First-principles data

[r2SCAN] TiMo2S5Se, sheet (remark: doubtful): EA = 5.92 eV
[HSE06] CdZn2Te3 (space group Imm2), (010) surface, 6.6 Å film: EA = 3.44 eV
[PBEsol] Gd₂O₃, (112̄0) slab, about 7 Å thick, with La for the outermost Gd: EA = 1.12 eV
[HSE06] tetragonal MgZrN₂ (101) (space group I4₁/amd, no. 141), 16.0 Å film: EA = 2.73 eV
[HSE06] rhombohedral LiCrSe₂ (112̄0) (space group R3̄m, no. 166), 11.0 Å film: EA = 4.69 eV
[LDA] LiNbO3-type MgSnO₃ (112̄0), 7.9 Å film: EA = 5.69 eV
[r2SCAN] PdBiSe (space group P213), (001) surface, 6.4 Å film: EA = 4.32 eV
[vdW-DF2] tetragonal Cs₃Au₂Br (110) (space group P4/mmm, no. 123), 8.9 Å film: EA = 2.49 eV
[PBEsol] InBiTe2 (space group R-3m), (11-20) surface, 4.5 Å film: EA = 3.97 eV
[LDA] orthorhombic Ga₅PSb₄ (100) (space group Imm2, no. 44), 6.3 Å film: EA = 4.85 eV
[revTPSS] orthorhombic KPbF₂Br (110) (space group Cmcm, no. 63), 10.8 Å film: EA = 1.30 eV
[HISS] MgCdZn₃Te₅, (010) slab, about 9 Å thick (on the ordered crystal's own axes): EA = 3.02 eV
[SG4] orthorhombic BiNO₄ (space group Aem2, no. 39), 2D sheet, 2 layers: EA = 5.22 eV
[HSE06] In3GaAlSb5 (space group Imm2), (100) surface, 9.0 Å film: EA = 3.81 eV
[r²SCAN+D3(BJ)-ATM] tetragonal K₂UO₄ (001) (space group I4/mmm, no. 139), 13.2 Å film: EA = 1.94 eV
[HSE06] AgCuIn2S4 (space group I-42m), (100) surface, 5.6 Å film: EA = 4.19 eV
[AM05] Mg2Cd3S3Se2 (space group Imm2), (100) surface, 6.2 Å film: EA = 3.58 eV
[LDA] hexagonal LaSF (112̄0) (space group P6̄m2, no. 187), 16.4 Å film: EA = 3.69 eV
[MS0] In4AlP4Sb (space group I-4m2), (100) surface, 4.2 Å film: EA = 3.44 eV
[r²SCAN+SOC] monoclinic CsCdInP₂ (100) (space group C2/m, no. 12), 20.5 Å film: EA = 2.68 eV
[HSE06] tetragonal KNaSmTaO₅ (100) (space group P4/nmm, no. 129), 5.7 Å film: EA = 1.86 eV
[HSEsol] Hf3S4Se2 (space group P31m), sheet, 1 layer (remark: doubtful): EA = 4.92 eV
[MS-PBEl] monoclinic CaV₂O₆ (001) (space group C2/c, no. 15), 11.1 Å film: EA = 3.86 eV
[HSE06] Mg2MnSe3 (space group Imm2), (100) surface, 6.3 Å film (remark: not the ground state): EA = 3.22 eV